DFT results

formula; case; theory; remark; mean length of the C-Cu bonds to the surface [Å]; mean Bader charge of a molecule's largest adsorbed fragment [e]; change in the cell's dipole moment from the uninhibited surface (positive if its positive end points outward) [e Å]
bare Cu(111) slab; inhibitor layer of N,N-dimethylaniline (bound by PhNMe2 → C8H10N* + ½ H2), lateral cell area 1.48 nm², 0.7 molecules per square nanometre; r²SCAN+rVV10; this layer may not form; 2.07; -0.04; 0.71